First-principles data

r2SCAN+U gives monoclinic BaNpO8P2 in C2/c, monoclinic a P 3p electron count per atom (filled states) of 1.0, a centroid of the occupied P 3p PDOS (E_VBM = 0) of -5.31 eV, an O 2p electron count per atom (filled states) of 5.0 and a centroid of the occupied O 2p PDOS (E_VBM = 0) of -2.95 eV.

r2SCAN+U predicts that monoclinic Br12Tl5U2 in C2/m, monoclinic has a Br 4p electron count per atom (filled states) of 5.3 and an occupied Br 4p band center relative to the Fermi level of -2.60 eV.